Calculated properties

crystal, symmetry, case, functional, remark, result
Cu2CdGeSeTe3, Cm, -, DFT-PBEsol, -, DOS within ~0.4 eV of E_F 0.129 states/eV per atom
AgCu3, R-3m, -, DFT (r2SCAN), -, DOS within ~0.2 eV of E_F 0.279 states/eV per atom
Na3AuO2 (100), P4_2/mnm, 9.7 Å thick, hybrid DFT (HSE06), -, E_surf 0.5 J/m^2
erbium orthovanadate (001), I4_1/a, 8.3 Å thick, DFT-PBEsol, "doubtful: the run may have ended in a false, metastable or unconverged electronic or spin state", ionization potential (IP) 6.8 eV
ScRh3 (111), Pm-3m, 6.7 Å thick, r²SCAN+SOC, -, E_surf 2.0 J/m^2
MgZrAl (10-10), P-62m, 20.4 Å thick, DFT-PBEsol, -, E_surf 1.6 J/m^2
MgSc2Hf, R-3m, -, TM, -, DOS within ~0.4 eV of E_F 1.208 states/eV per atom
ScSb3Se6, Cm, "neutral Sb vacancy (V_Sb) (site 1 of 3), calculated in a cell of 30 atoms", r²SCAN0, -, calculated largest gap near E_F 0.748 eV
CaPtH4, Immm, "(100) surface, 11.6 Å film", HISS, doubtful: it includes the strain energy of another functional's geometry, E_surf 0.6 J/m^2
scheelite-type calcium molybdate, -, "Sn substituting for Ca (Sn_Ca), substitution level 1/4", r²SCAN+rVV10, -, substitutional energy 5.5 eV
In3NPSb, Cm, "neutral In vacancy (V_In) (site 6 of 6), 36-atom simulation cell, with respect to the elemental phases", DFT (r2SCAN), -, defect formation enthalpy ΔH_f 3.3 eV
LaBrI2 (001), P2_1/m, 15.0 Å thick, SOGGA, doubtful: it includes the strain energy of another functional's geometry, E_surf 0.1 J/m^2
Ba2Au3, Cmcm, -, DFT (LDA), doubtful: it includes the strain energy of another functional's geometry, formation enthalpy -0.6 eV/atom
CuInTe2, R3m, "neutral Te vacancy (next to 3 Cu and 1 In), 28-atom cell, from the pure elements", DFT-PBEsol, -, defect formation enthalpy ΔH_f 1.4 eV
Ir4Zn5 (110), I4/mmm, 5.6 Å thick, hybrid DFT (HSE06), doubtful: it includes the strain energy of another functional's geometry, E_surf 2.4 J/m^2
Mg2Pd3Zn4 (100), C2/m, 8.3 Å thick, DFT-PBEsol, -, DOS within ~0.2 eV of E_F 0.336 states/eV per atom